Compound & Symmetry & Functional & Remark & E$_f$ [eV per atom] & experiment \\
\hline
hexagonal BaPd$_2$Ge & P6$_3$/mmc & PBEsol & - & -0.65 & - \\
hexagonal Ta$_3$Nb$_5$N$_8$ & P$\bar{6}$m2 & PBEsol & - & -1.29 & - \\
V4In2CN & P-3m1 & PBEsol & - & -0.58 & - \\
Heusler TiCu$_2$Al & - & SevenNet-l3i5 (machine-learned potential) & - & -0.32 & - \\
ZrNi2Sn & Fm-3m & BEEF-vdW & - & -0.51 & - \\
BaCa3Zn4Sn4 & Cm & BEEF-vdW & doubtful: it includes the strain energy of another functional's geometry & -0.46 & - \\
Ge2Sb2SeTe4 & Cm & HSE06 & doubtful: it includes the strain energy of another functional's geometry & -0.07 & - \\
tetragonal TaNb$_2$Al & P4/mmm & r2SCAN & - & -0.20 & - \\
In2Te3 & P1 & LDA & doubtful: it includes the strain energy of another functional's geometry & -0.18 & In2Te3 (cubic, F-43m): formation enthalpy -191 kJ/mol \\
tetragonal Ti$_2$In$_3$ & P4/m & PET-OMat-S (machine-learned potential) & - & -0.12 & - \\
Pt4NiAl5 & Cmmm & r2SCAN & - & -0.92 & - \\
hexagonal SrTe & P6$_3$/mmc & HSE06 & - & -1.90 & - \\
triclinic Cs$_4$IrS$_3$O & P1 & LDA & not the ground state; doubtful: it includes the strain energy of another functional's geometry & -1.13 & - \\
tetragonal Ni$_7$GaP$_2$ & I4/mmm & r2SCAN+rVV10 & - & -0.47 & - \\
monoclinic Na$_4$Zn$_2$FeCuF$_{12}$ & Cm & PBEsol & - & -2.32 & - \\
monoclinic Nb$_2$NiPt & C2/m & PBEsol & - & -0.40 & - \\
monoclinic Nb$_2$CoSi$_2$ & C2/m & r2SCAN+rVV10 & - & -0.68 & - \\
IrCo11 & P-6m2 & AM05 & - & 0.05 & - \\
orthorhombic Sc$_3$InN$_4$ & Pmmn & r2SCAN+D3(BJ)-ATM+SOC & - & -1.67 & - \\
trigonal Ba$_2$SnTe$_3$ & P$\bar{3}$m1 & HSE06 & - & -1.41 & - \\
monoclinic Zr$_3$Nb$_2$N$_5$ & C2/m & r2SCAN & - & -1.63 & - \\
orthorhombic Ca$_3$Sn$_2$O$_7$ & Cmc2$_1$ & SCAN+rVV10 & doubtful: it includes the strain energy of another functional's geometry & -2.70 & - \\
cubic TaNb$_3$Co$_{12}$ & Im$\bar{3}$m & r2SCAN & - & -0.03 & - \\
monoclinic YSc$_5$S$_6$ & C2/m & PET-MAD-S 1.6 (machine-learned potential) & - & -2.16 & - \\